compound; symmetry; system; functional; remark; result
tetragonal CaPtAsN; No. 129; -; BEEF-vdW; -; formation energy per atom -0.51 eV per atom
trigonal SrMgO2; No. 152; -; vdW-DF3-opt1; -; "harmonic average of the effective mass of holes over crystal directions 3.236 mₑ; G_VRH 39.28 GPa; modulus of elasticity (Hill average) 103.4 GPa; stiffness matrix element C11 156.3 GPa; stiffness matrix element C12 80.61 GPa"
BaCa2Sb2; P-3m1; -; PET-MAD-S 1.6+D3(BJ) (machine-learned potential); -; "G_VRH 19.51 GPa; modulus of elasticity (Hill average) 48.63 GPa; stiffness matrix element C11 58.11 GPa; stiffness matrix element C12 23.39 GPa; stiffness matrix element C13 21.25 GPa; stiffness matrix element C33 42.87 GPa"
15R-ZnS; R3m; -0.8% biaxial strain in the (0001) plane; DFT-r2SCAN; -; strain perpendicular to the (0001) plane 0.481 %
TaPtZn2; P4mm; -; PET-OMat-S (machine-learned potential); without LO-TO splitting; maximum zone-center phonon frequency (no LO-TO splitting) 196 cm-1
CaN2Cl2; C2/m; +2.4% biaxial strain in the (001) plane, other dimensions held; rVV10; without LO-TO splitting; maximum zone-center phonon frequency (no LO-TO splitting) 2313 cm-1
rhombohedral ordered Sc0.4Ga0.2Al0.4N; No. 160; -; DFT-HSE06; -; Debye temperature from elastic wave velocities 892.0 K
tetragonal MgLu3Y2; No. 123; -; DFT-HSE06; -; "stiffness matrix element C33 54.96 GPa; stiffness matrix element C44 37.09 GPa; isotropic Poisson ratio (VRH) 0.256; isotropic aggregate V_P 3.329 km/s; polycrystalline shear wave velocity 1.908 km/s; Debye temperature from elastic wave velocities 202.1 K"